crystal, system, theory, remark, result
an isolated pair of neutral S and Sn atoms, "lowest electronic state found, relative to the separate atoms", scalar-relativistic PBE0, not checked against measurements, interaction energy (0.25 Å apart) 8458.3 eV; interaction energy (0.3 Å apart) 5646.3 eV; interaction energy (0.35 Å apart) 3885.8 eV; interaction energy (0.4 Å apart) 2725.9 eV; interaction energy (0.45 Å apart) 1970.4 eV; interaction energy (0.5 Å apart) 1464.2 eV
free pair of neutral fluorine and neon atoms, "lowest-energy state found, with respect to the isolated atoms", scalar-relativistic Hartree-Fock, not checked against measurements, interaction energy (0.7 Å apart) 74.33 eV; interaction energy (0.8 Å apart) 45.49 eV; interaction energy (0.9 Å apart) 30.40 eV; interaction energy (1 Å apart) 22.47 eV; interaction energy (1.1 Å apart) 16.71 eV; interaction energy (1.2 Å apart) 10.70 eV
free pair of neutral lithium and tungsten atoms, "lowest-energy state found, with respect to the isolated atoms", scalar-relativistic PBE0, "not checked against measurements; lacks spin-orbit coupling, which matters here", interaction energy (1.3 Å apart) 8.645 eV; interaction energy (1.4 Å apart) 6.257 eV; interaction energy (1.5 Å apart) 4.770 eV; interaction energy (1.6 Å apart) 3.199 eV; interaction energy (1.8 Å apart) 1.063 eV; interaction energy (2 Å apart) -0.161 eV
an isolated pair of neutral Li and Pt atoms, "lowest electronic state found, relative to the separate atoms", scalar-relativistic ωB97M-V, not checked against measurements, interaction energy (0.125 Å apart) 9659.0 eV; interaction energy (0.15 Å apart) 6858.8 eV; interaction energy (0.2 Å apart) 3786.3 eV; interaction energy (0.25 Å apart) 2313.2 eV; interaction energy (0.3 Å apart) 1519.1 eV; interaction energy (0.35 Å apart) 1039.8 eV
free pair of neutral tellurium and tantalum atoms, "lowest-energy state found, with respect to the isolated atoms", scalar-relativistic r2SCAN, not checked against measurements, interaction energy (0.4 Å apart) 8278.4 eV; interaction energy (0.45 Å apart) 5707.5 eV; interaction energy (0.5 Å apart) 4064.1 eV; interaction energy (0.6 Å apart) 2213.2 eV; interaction energy (0.7 Å apart) 1264.4 eV; interaction energy (0.8 Å apart) 745.2 eV
an isolated pair of neutral Ca atoms, "lowest electronic state found, relative to the separate atoms", scalar-relativistic r2SCAN, not checked against measurements, interaction energy (1.1 Å apart) 64.40 eV; interaction energy (1.2 Å apart) 45.24 eV; interaction energy (1.3 Å apart) 32.04 eV; interaction energy (1.4 Å apart) 22.81 eV; interaction energy (1.5 Å apart) 16.32 eV; interaction energy (1.6 Å apart) 11.76 eV
free pair of neutral selenium and gold atoms, "lowest-energy state found, with respect to the isolated atoms", scalar-relativistic CCSD(T), not checked against measurements, interaction energy (0.5 Å apart) 3189.8 eV; interaction energy (0.6 Å apart) 1679.0 eV; interaction energy (0.7 Å apart) 956.2 eV; interaction energy (0.8 Å apart) 576.5 eV; interaction energy (0.9 Å apart) 355.6 eV; interaction energy (1 Å apart) 220.7 eV
free pair of neutral phosphorus and arsenic atoms, "lowest-energy state found, with respect to the isolated atoms", scalar-relativistic LDA, not checked against measurements, interaction energy (0.5 Å apart) 985.3 eV; interaction energy (0.6 Å apart) 552.3 eV; interaction energy (0.7 Å apart) 314.8 eV; interaction energy (0.8 Å apart) 190.0 eV; interaction energy (0.9 Å apart) 120.5 eV; interaction energy (1 Å apart) 78.20 eV
free pair of neutral argon and cesium atoms, "lowest-energy state found, with respect to the isolated atoms", scalar-relativistic r2SCAN, not checked against measurements, interaction energy (0.25 Å apart) 10145.0 eV; interaction energy (0.3 Å apart) 6653.2 eV; interaction energy (0.35 Å apart) 4488.2 eV; interaction energy (0.4 Å apart) 3156.3 eV; interaction energy (0.45 Å apart) 2302.9 eV; interaction energy (0.5 Å apart) 1730.6 eV
free pair of neutral tellurium and hafnium atoms, "lowest-energy state found, with respect to the isolated atoms", scalar-relativistic ωB97M-V, not checked against measurements, interaction energy (0.4 Å apart) 8200.7 eV; interaction energy (0.45 Å apart) 5643.5 eV; interaction energy (0.5 Å apart) 4008.2 eV; interaction energy (0.6 Å apart) 2176.9 eV; interaction energy (0.7 Å apart) 1244.1 eV; interaction energy (0.8 Å apart) 733.4 eV
free pair of neutral boron and vanadium atoms, "lowest-energy state found, with respect to the isolated atoms", scalar-relativistic PBE0, not checked against measurements, interaction energy (0.35 Å apart) 733.0 eV; interaction energy (0.4 Å apart) 525.0 eV; interaction energy (0.45 Å apart) 388.7 eV; interaction energy (0.5 Å apart) 293.8 eV; interaction energy (0.6 Å apart) 169.3 eV; interaction energy (0.7 Å apart) 95.47 eV
free pair of neutral silicon and ruthenium atoms, "lowest-energy state found, with respect to the isolated atoms", scalar-relativistic LDA, not checked against measurements, interaction energy (0.5 Å apart) 1150.3 eV; interaction energy (0.6 Å apart) 654.0 eV; interaction energy (0.7 Å apart) 396.1 eV; interaction energy (0.8 Å apart) 247.4 eV; interaction energy (0.9 Å apart) 154.2 eV; interaction energy (1 Å apart) 93.75 eV
an isolated pair of neutral He and Ca atoms, "lowest electronic state found, relative to the separate atoms", scalar-relativistic CCSD(T), not checked against measurements, interaction energy (0.05 Å apart) 8188.9 eV; interaction energy (0.07 Å apart) 5230.0 eV; interaction energy (0.1 Å apart) 3121.6 eV; interaction energy (0.125 Å apart) 2210.6 eV; interaction energy (0.15 Å apart) 1649.8 eV; interaction energy (0.2 Å apart) 1020.1 eV
free pair of neutral iodine and thallium atoms, "lowest-energy state found, with respect to the isolated atoms", scalar-relativistic r2SCAN, "not checked against measurements; lacks spin-orbit coupling, which matters here", interaction energy (2 Å apart) 3.519 eV; interaction energy (2.2 Å apart) -0.600 eV; interaction energy (2.4 Å apart) -2.552 eV
free pair of neutral vanadium and zirconium atoms, "lowest-energy state found, with respect to the isolated atoms", scalar-relativistic CCSD(T), not checked against measurements, interaction energy (0.35 Å apart) 4282.9 eV; interaction energy (0.4 Å apart) 2952.3 eV; interaction energy (0.45 Å apart) 2115.3 eV; interaction energy (0.5 Å apart) 1555.5 eV; interaction energy (0.6 Å apart) 883.8 eV; interaction energy (0.7 Å apart) 521.9 eV
free pair of neutral strontium and thallium atoms, "lowest-energy state found, with respect to the isolated atoms", scalar-relativistic Hartree-Fock, not checked against measurements, interaction energy (0.8 Å apart) 709.2 eV; interaction energy (0.9 Å apart) 438.9 eV; interaction energy (1 Å apart) 278.8 eV